{"formula": "Li-Zn-Ga compound LiZnGa", "sg": "No. 194", "xc": "r2SCAN meta-GGA", "net magnetization [μ_B/atom]": 0.00}